First-principles data

Task: estimate the r²SCAN result for YAlSi (Cmcm).
Answer: Wulff-averaged surface energy 1.22 J/m2, largest {hkl} Wulff area fraction 45 %, particle flatness (Wulff model) 1.03, crystal elongation from the Wulff construction 1.05, sphericity of the Wulff shape 0.93 and 5 nm particle formation energy -0.475 eV atom⁻¹

Q: What does r²SCAN give for AcPaO4 (R-3m)?
A: The Wulff-averaged surface energy is 0.78 J/m2, the largest {hkl} Wulff area fraction is 94 %, the particle flatness (Wulff model) is 1, the crystal elongation from the Wulff construction is 1.79 and the 5 nm particle formation energy is -3.831 eV atom⁻¹.